Simulation summary

Crystal, Case, Functional, Remark, Apparent reaction barrier measured from the isolated neutral dangling bond and gaseous H₂ [eV], Asymptotic reaction energy (separated reactants to separated products) [eV]
"a C dangling bond (backed by three Si, a C adatom on the hollow site) near the interface of SiO2 on the polar faces of 4H-SiC (model 3)", "0.5 Å into the amorphous SiO2 from interface 1, the Si face, (0001), of 4H-SiC against SiO2, total charge 0, reaction: C• + H2 → C-H + H", HISS, one path at one site in one model; the same calculation in HSE06 missed its lab check, 0.54, -0.23